Computed values

GGA-PBEsol gives CrTl2F6 (P-3m1, No. 164) a B0 of 29 GPa. PET-OMat-S (machine-learned potential) gives Cu4Ni3Co (P-4m2, No. 115) a heat of formation of 0.07 eV atom⁻¹.